compound  symmetry  case  method  remark  result
HT-clinoenstatite magnesium metasilicate  -  -  r2SCAN  -  minimum interatomic distance 1.593 Å
SnSSe  P2/m  sheet, 5 layers  PET-OMAD-S+D3(BJ) (machine-learned potential)  -  cleaving energy 0.58 J/m²
monoclinic CdNiCl4  C2/m, no. 12  sheet, thickness of 2 layers  rVV10  -  mean nearest-neighbor separation 2.482 Å; geometric thickness (center to center of the outermost atoms) 8.607 Å; avg. interlayer spacing 5.733 Å
Ti2GeSi3  C2  (100) surface, 8.4 Å film  BLYP  doubtful: it includes the strain energy of another functional's geometry  surface energy σ 1.12 J/m²
Al2PAs  P3m1  -  PET-MAD-S 1.6 (machine-learned potential)  -  formation energy per atom -0.66 eV atom⁻¹
α-tantalum hemicarbide  -  -  PBE  -  DOS within ~0.4 eV of EF 0.264 states/eV per atom
rock-salt lithium chloride  Fm-3m, no. 225  (001)-oriented surface, 10.3 Å slab  PBE+D3  -  electron affinity 0.60 eV
tetragonal HfNbC2  P4/mmm, no. 123  Ti dopant on a Hf site, sublattice concentration 1/8  r²SCAN+SOC  -  DOS within ~0.4 eV of EF 0.258 states/eV per atom
monoclinic BiSb3S6  Cm, no. 8  -  r²SCAN+D3(BJ)  doubtful: the cell and its end members may not have kept one structure  Sb2S3–Bi2S3 mixing energy (C2/m endmembers as reference) 7.219 meV per atom
CsRbCaZnBr6  F-43m  -  PBE+D3  -  B0 29 GPa
hexagonal germanium carbide  P6_3/mmc, no. 194  sheet, 1-layer-thick film  rev-vdW-DF2  -  E_vac − E_VBM 5.00 eV
Li2NbBiO6  R3  -  HSE06@PBE  -  theoretical highest occupied to lowest unoccupied eigenvalue gap 2.936 eV